gas-phase ligand exchange Ru(CH3)Cp(CO)2 + AlCl3 → RuCpCl(CO)2 + Al(CH3)Cl2; PW6B95-D3(BJ)//ωB97X-D3(BJ) (remark: not checked against measurements; the saddle lies below the separated products); activation enthalpy at 298 K relative to the separated reactants on the singlet surface 23.5 kJ mol⁻¹
gas-phase protolysis Rh(EtCp)(cod) + HCl → Rh(cod)Cl + EtCpH, EtCpH: 1-ethylcyclopentadiene, cod: 1,5-cyclooctadiene; ωB97M-V//ωB97X-D3(BJ) (remark: this method missed its lab check on activation energies; the saddle lies below the separated products); activation enthalpy at 298 K relative to the separated reactants on the singlet surface 70.8 kJ mol⁻¹